DFT results

Fe4Pt (I4/m) | r2SCAN+rVV10 | calculated band gap 0.00 eV
Sc3RuCo2Sn3 (10-10) (P-62m), film thickness 6.4 Å | BEEF-vdW | density of states within about 0.2 eV of the Fermi level 0.930 states/eV per atom | largest spin moment on one atom 0.002 μB
Zn13Al2 (R-3m), neutral H interstitial, 30-atom cell | DFT-HSE06 | density of states within about 0.4 eV of the Fermi level 0.220 states/eV per atom
K3F2Br (Immm), (100) surface, 10.7 Å film | DFT-r2SCAN | surface energy 0.32 J/m²
La4SnPTe2 (P2/m), neutral antisite tellurium on the tin sublattice, 32-atom supercell, referenced to the pure elements | DFT-HSE06 (remark: doubtful: it includes the strain energy of another functional's geometry) | defect formation energy -1.83 eV
WMoSi2C4 (P3m1) | MACE-MPA-0 (machine-learned potential) (remark: without LO-TO splitting) | top optical phonon 716 cm⁻¹
Zr3Co2Cu (110) (P4/mmm), film thickness 9.0 Å | optPBE-vdW (remark: doubtful: it includes the strain energy of another functional's geometry) | surface energy 1.62 J/m²
La5InSc2O12 (P1) | DFT-PBEsol | energy of formation -3.26 eV per atom
Ge2Sb4Se3Te5 (Cm), P substituting for Se (next to 3 Sb), 1 in 9 | r2SCAN+rVV10 | calculated gap between filled and empty levels 0.000 eV
Ti3Pd2Al2 (R-3m), neutral C interstitial, 28-atom cell, from the pure elements | r2SCAN+D3(BJ) (remark: doubtful: it includes the strain energy of another functional's geometry) | defect formation energy 0.32 eV
SrPd2InSi (P4/nmm), neutral palladium self-interstitial, 30-site supercell | rev-vdW-DF2 | density of states within about 0.4 eV of the Fermi level 0.503 states/eV per atom
CdSn4Se5 (I4/m), (100) surface, 9.3 Å film | TM | ionization potential 4.38 eV
VReCoPt (P2/m) | MACE-MPA-0 (machine-learned potential) | bulk modulus 271 GPa
Sr3CaSn2O8 (Amm2) | DFT-r2SCAN (remark: doubtful: the cell and its end members may not have kept one structure) | energy of mixing from Sr2SnO4 and Ca2SnO4 in the I4/mmm structure 6.829 meV/atom
CrB-type scandium monosilicide (100) (Cmcm), film thickness 5.9 Å | DFT-HSE06 | work function 4.02 eV
Ga6AsSb5 (R3), neutral missing gallium atom (site 2 of 4), 24-site supercell | DFT-r2SCAN | calculated gap between filled and empty levels 0.000 eV
CeCu2Si2, (100) film, about 8 Å thick, with La for the outermost Ce | DFT-r2SCAN | work function 3.75 eV
In3NP2 (Cm), arsenic at the nitrogen position (site 2 of 2), on 1 of 6 sublattice sites | DFT-r2SCAN | substitution energy -0.97 eV
Ta4NbMo2C7 (Cm), tungsten at the molybdenum position (site 1 of 2), on 1 of 6 sublattice sites | DFT-PBEsol | substitution energy 0.13 eV
MnFe2PdNi2 (P4/mmm) | DFT-HSE06 | density of states within about 0.2 eV of the Fermi level 0.276 states/eV per atom | spin polarisation near the Fermi level -25.45 % | largest spin moment on one atom 3.970 μB
Sc2HfSiO7 (Cm), selenium at the oxygen position (site 3 of 5), Se doping level: 7.14% | DFT-HSE06 | lattice constant a 7.291 Å | lattice constant b 8.221 Å | lattice constant c 5.504 Å | mean distance from the doped site to its nearest neighbour 2.226 Å | change in volume per atom 7.199 %
YPt2Cu2 (I4/mmm), neutral copper self-interstitial, 25-site supercell | r2SCAN+SOC | density of states within about 0.4 eV of the Fermi level 0.368 states/eV per atom
Mg4PdZn2 (0001) (R-3m), film thickness 7.2 Å | DFT (LDA) | work function 3.63 eV
scandium digermanide (Cmcm) | DFT (LDA) (remark: doubtful) | density of states within about 0.4 eV of the Fermi level 0.416 states/eV per atom
Cd5OS4 (I-4m2) | HISS | calculated smallest direct gap 2.207 eV
K2NiF4-type Ca2SiO4 (I4/mmm), (100) surface, 7.1 Å film | SG4 | electron affinity 1.27 eV
ilmenite-type zinc metatitanate (R-3), cadmium at the zinc position, on 1 of 8 sublattice sites | PET-OMat-S (machine-learned potential) | substitution energy 0.82 eV
ScNi2Ag (P4/mmm) | DFT-r2SCAN | lattice constant a 3.967 Å | lattice constant c 3.586 Å
TaIrSi (Pnma), antimony at the silicon position, on 1 of 8 sublattice sites | vdW-DF3-opt1 | density of states within about 0.4 eV of the Fermi level 0.370 states/eV per atom
Li3YAs2, slab model of the (10-10) surface, thickness t ≈ 11 Å (ordered-cell indices), In substitution at the outermost Li sites | DFT-r2SCAN | work function 4.83 eV
HfNbAu (100) (P4/nmm), film thickness 8.5 Å | DFT (LDA) | work function 4.06 eV
NaLa2TaO6 (R3), nitrogen at the oxygen position (site 1 of 2), on 1 of 24 sublattice sites | HISS (remark: doubtful) | calculated widest gap near the Fermi level 3.404 eV